Calculations on La(Ca) in Ca1 P2 Pd4 in P4₂/mnm (25% La substitution) with MS-B86bl yield an average DOS within approximately ±0.4 eV of the Fermi level of 0.512 states/eV per atom.

Calculations on Bi substituting for Pt (next to 6 Te) in Pt2Te3 in C2/m (1 in 12) with HSE06 hybrid DFT yield a substitutional energy of 2.2 eV.

With r2SCAN meta-GGA, we obtain for Cu2 Ni1(10-11) in P-3m1 (film thickness 10.2 Å) a ⟨dNN⟩ of 2.459 Å, a slab thickness between the outermost nuclei of 8.211 Å and a smallest interatomic separation of 2.421 Å.

Calculations on the (100) surface of Pb4SnSSe4 in I4/m (14.3 Å film) with HSE06 hybrid DFT yield an EA of 3.8 eV.

Calculations on the (110) surface of Y5Cu4Ga in P4/mmm (4.9 Å film) with r2SCAN+D3(BJ) (remark: doubtful: it includes the strain energy of another functional's geometry) yield a surface energy γ of 1.3 J m-2.

With r2SCAN+rVV10, we obtain for Mn substituting for Ti in Ti2V3Fe in R-3m (1 in 8) an average DOS within approximately ±0.4 eV of the Fermi level of 0.837 states/eV per atom, a spin polarisation in the vicinity of the Fermi level of 21.11 % and a highest spin magnetic moment among all atomic sites of 3.431 μ_B.

With HSE12, we obtain for V(S) (q = 0) (site 3 of 4) in a sheet of Hf2 S4 Se2 Zr1 (27 atoms per supercell) a computed maximum gap around the Fermi energy of 1.603 eV and a highest spin magnetic moment among all atomic sites of 0.191 μ_B.

With r2SCAN meta-GGA, we obtain for Te2 Y1(100) in P4/nmm (film thickness 6.6 Å) an E_vac − EF of 5.0 eV.

Calculations on Ag5 Co4 Cu3 in P3m1 with PBEsol+DMFT yield a highest long-lived on-site d-electron moment in the paramagnetic (PM) phase of 1.402 μ_B and a maximum instantaneous local moment of a d shell of 1.796 μ_B.

Calculations on Al(In) in In1 Ir2 Zr1 in I4/mmm (1/8 substitution) with r2SCAN+SOC yield an average DOS within approximately ±0.4 eV of the Fermi level of 0.252 states/eV per atom.

With MACE-MPA-0 (machine-learned potential), we obtain for Co2 Rh3 Ru3 in Pmm2 a formation energy of 0.1 eV atom⁻¹.

Calculations on Al2 In3 P3 Sb2 in R3m with HSE06 hybrid DFT yield a computed bandgap energy of 0.3 eV.

With HSE06 hybrid DFT, we obtain for the (10-10) surface of Ni6Cu3Sn2Sb in P-3m1 (10.8 Å film) an E_vac − EF of 4.6 eV.

With HISS, we obtain for Ag1 In1 Sn3(001) in C2/m (film thickness 11.6 Å) (remark: doubtful: it includes the strain energy of another functional's geometry) a surface energy γ of 0.4 J m-2.

With r2SCAN meta-GGA, we obtain for TaNb2Mo5 in I4/mmm a unit cell dimension a of 4.526 Å and a cell parameter along the c axis of 12.81 Å.

With HSE03, we obtain for Ir1 Ti4 Zr1 in C2/m a computed bandgap energy of 0.0 eV.

Calculations on the (010) surface of HgGa2Se2 in C2/m (3.7 Å film) with DFT-LDA yield a valence band maximum below the vacuum level of 5.1 eV.

With GGA-PBEsol, we obtain for Tb₂O₃ (diterbium trioxide) in P-3m1 a net magnetic moment μ of 2.4 μB per atom.

With r2SCAN meta-GGA, we obtain for Ca2 Sc3 Se6 in C2/m a unit cell dimension a of 6.786 Å, a b of 11.75 Å, a cell parameter along the c axis of 7.101 Å, a volumetric mass density of 4.262 g/cc, a ⟨dNN⟩ of 2.766 Å and a lattice angle β of the conventional cell of 108.6 degrees.

With HSE06+BSE, we obtain for Cr2 I1 Li1 O6 in R3 a lowest direct exciton binding energy of 1.333 eV and a lowest bright exciton energy of 2.187 eV.

With GGA-PBEsol, we obtain for Cd3 Mg1 S2 Se2 in R3m a computed direct band gap of 0.822 eV.

With vdW-DF-cx, we obtain for La1 Ni4 Sc1 in P6/mmm an average DOS within approximately ±0.4 eV of the Fermi level of 0.887 states/eV per atom, a spin polarisation in the vicinity of the Fermi level of -3.96 % and a highest spin magnetic moment among all atomic sites of 0.158 μ_B.

Calculations on a vanadium-on-Zr substitution in Al1 O6 Sr2 Zr1 in Fm-3m (1/4 substitution) with HSE12s yield an average DOS within approximately ±0.4 eV of the Fermi level of 0.338 states/eV per atom.

Calculations on Ge2 Lu1 Sc1 in Pm with GGA-PBEsol yield a K0 of 95 GPa.